Calculated properties

hybrid DFT (HSE06) run on CuBaAs (P6̄m2, #187) finished: high-frequency dielectric constant = 10.3, optical index n = 3.21, birefringence δ = 0.462, sub-gap reflectivity R = 0.276, electronic dipole polarizability = 13.3 Å³ per formula unit
DFT (r2SCAN) run on Pt₂PdSc (P4/mmm, #123) finished: Drude plasma frequency = 4.8 eV, rms Fermi velocity = 0.43 ×10⁶ m/s, total DOS at the Fermi level (both spins) = 0.76 per eV per atom, electron–phonon mass-enhancement parameter λ = 0.31, transport electron-phonon coupling constant = 0.33, phonon energy at 50% of the integrated transport EPC strength λ_tr = 13 meV
DFT (r2SCAN) run on SrZrWO6 (P-31c) finished: high-frequency dielectric constant = 3.91, lattice contribution to the static dielectric constant = 14.7, optical index n = 1.98, birefringence δ = 0.311, sub-gap reflectivity R = 0.108, electronic dipole polarizability = 15.5 Å³ per formula unit
r2SCAN+SOC run on SnTb₂S₅ (Pbam, #55), p-type conduction (remark: The undoped crystal's own electrons and holes change the coefficient by 10 μV/K or more up to 10¹⁹ per cm³ at 600 K and up to 10²⁰ at 900 K, and the second set's often at heavier doping and lower temperature too. Those values, of which some even have their sign reversed, hang on the gap, and on giving electrons and holes the same relaxation time. r2SCAN usually makes a gap too narrow. In the DFT code and without spin-orbit coupling, HSE06 gives these bands a gap of 0.93 eV) finished: thermopower S with 1e+18 carriers/cm³ at 600 K = -14 μV K⁻¹, thermopower S with 1e+19 carriers/cm³ at 600 K = 448 μV K⁻¹, thermopower S with 1e+20 carriers/cm³ at 600 K = 280 μV K⁻¹, thermopower S with 1e+21 carriers/cm³ at 600 K = 119 μV K⁻¹
DFT (r2SCAN) run on PbCaSr (Pnma, #62) finished: Pb a-axis RMS displacement at 298 K = 0.116 angstrom, RMS atomic displacement (Pb, b axis, 298 K) = 0.107 angstrom, root mean square atomic displacement (Pb, ∥ c, 298 K) = 0.111 angstrom
DFT (r2SCAN) run on Li4Al3Ge3O12Cl (P-43n) finished: most intense Raman peak = 542 cm⁻¹, area % of the strongest Raman peak = 52, Raman scattering efficiency S of the strongest mode = 65 ×10⁻⁹ per cm per sr, Raman scattering efficiency dS/dΩ summed over all modes = 120 ×10⁻⁹ per cm per sr, ⟨ε_∞⟩ = 2.51
r2SCAN+SOC run on elpasolite-type N₂H₈NaGaF₆, negative charge carriers (e⁻) finished: peak τ-scaled power factor σS²/τ at 300 K = 3.1 ×10¹⁰ W/(m K² s), peak τ-scaled power factor σS²/τ at 600 K = 8.6 ×10¹⁰ W/(m K² s), peak τ-scaled power factor σS²/τ at 900 K = 16 ×10¹⁰ W/(m K² s)
r2SCAN+rVV10 run on SbP₅ (Cm, #8), evaluated at temperature T = 600 K finished: third-order anharmonic force in classically sampled thermal configurations as a percent of the harmonic force = 21, percentage contribution of four-phonon processes to the scattering of heat-carrying phonons = 18, wave-like tunneling share of κ_L in percent = 4
r2SCAN+rVV10 run on K₃SbS₃ (P2₁3, #198) finished: average second-order on-site IFC of K atoms = 33 N/m, average second-order on-site IFC of Sb atoms = 184 N/m, average second-order on-site IFC of S atoms = 85 N/m
PBEsol on HSE06 bands+SOC run on AgAlTe2 (I-42d), electrons finished: total DOS mass m_d* at T = 300 K = 0.14 m_e, effective density of states N_eff at 300 K = 0.14 ×10¹⁹ per cm³, model-predicted Seebeck coefficient α at a doping level of 1e18 cm⁻³ and T = 300 K = -220 μV K⁻¹, modeled maximum power factor at 300 K = 11 μW/(cm K²), high-frequency dielectric constant = 7.60, total dielectric constant (electronic + ionic) = 9.4
r2SCAN+SOC run on AlTh₂H₄ (I4/mcm, #140) (remark: The undoped crystal's own electrons and holes change the coefficient by 10 μV/K or more up to 10²¹ per cm³ at 300 K, up to 10²¹ at 600 K and up to 10²¹ at 900 K, and the second set's often at heavier doping and lower temperature too. Those values hang on the overlap, and on giving electrons and holes the same relaxation time. r2SCAN can close a real gap. HSE06 gives these bands no gap) finished: intrinsic carrier concentration at 300 K = 1.6e+21 cm^-3, intrinsic carrier concentration at 600 K = 1.6e+21 cm^-3, intrinsic carrier concentration at 900 K = 1.8e+21 cm^-3
r2SCAN+U run on LiCrMo2O8 (P-1) finished: single-axis rms displacement u_rms (Li, 298 K) = 0.144 angstrom, single-axis rms displacement u_rms (Cr, 298 K) = 0.072 angstrom, single-axis rms displacement u_rms (Mo, 298 K) = 0.084 angstrom, single-axis rms displacement u_rms (O, 298 K) = 0.111 angstrom
DFT (r2SCAN) run on Ga₂InN₃ (Cmc2₁, #36) (remark: signs depend on the cell's orientation) finished: second-harmonic generation coefficient d32 = 2.63 pm/V, second-harmonic generation coefficient d33 = -0.64 pm/V, second-harmonic generation coefficient d31 = -0.50 pm/V
DFT (r2SCAN) run on MoRh₂Ba₃O₉ (P6₃/mmc, #194), evaluated at temperature T = 600 K finished: frequency at 50% cumulative lattice thermal conductivity = 67 cm⁻¹, frequency at 90% cumulative lattice thermal conductivity = 228 cm⁻¹
HSE06+SOC run on AlCa₂SbO₆ (P2₁/c, #14), negative charge carriers (e⁻) finished: thermopower S with 1e+18 carriers/cm³ at 600 K = -491 μV K⁻¹, thermopower S with 1e+19 carriers/cm³ at 600 K = -296 μV K⁻¹, thermopower S with 1e+20 carriers/cm³ at 600 K = -123 μV K⁻¹
DFT (r2SCAN) run on ZnBaO₂ (P3₁21, #152) finished: most intense Raman peak = 136 cm⁻¹, area % of the strongest Raman peak = 26, Raman scattering efficiency S of the strongest mode = 75 ×10⁻⁹ per cm per sr, Raman scattering efficiency dS/dΩ summed over all modes = 290 ×10⁻⁹ per cm per sr, ⟨ε_∞⟩ = 3.88
DFT (r2SCAN) run on CdCu₂GeTe₂S₂ (C2, #5), evaluated at temperature T = 300 K finished: frequency below which phonons contribute 50% of κ_L in 100 nm grains = 39 cm⁻¹, frequency below which phonons contribute 90% of κ_L in 100 nm grains = 81 cm⁻¹
DFT (r2SCAN) run on Ca3SbBO3 (P63/mmc) finished: highest infrared-active longitudinal optical mode frequency = 1313 cm⁻¹
HSE06+SOC run on SnAlCuSe₄ (I4̄, #82) finished: undoped thermopower at 900 K with ∇T along a = -530 μV K⁻¹, undoped c-axis Seebeck coefficient at 900 K = -154 μV K⁻¹
DFT (r2SCAN) run on MnB₄ (Pnnm, #58) finished: smallest boron–boron separation d_min = 1.71 angstrom, distance between the nearest manganese and boron atoms = 2.00 angstrom
DFT (r2SCAN) run on Ca₉O₂F₁₄ (P3̄, #147) finished: electron Fröhlich parameter α_e = 3.80, polaronic binding energy of a conduction electron = 224 meV, e⁻ polaron eff. mass = 1.5 m_e, effective LO phonon energy ħω_LO = 56 meV
DFT (r2SCAN) run on Ir₈Ni (I4/mmm, #139) finished: resistivity ρ_a at T = 300 K = 16 uOhm cm, ρ (I ∥ c) at 300 K = 14 uOhm cm
r2SCAN+rVV10 run on BaSr2As2 (P-3m1) finished: volume per atom = 35.8 Å³ per atom
r2SCAN and PBEsol+U run on PuOBr (P4/nmm, #129) finished: highest infrared-active longitudinal optical mode frequency = 528 cm⁻¹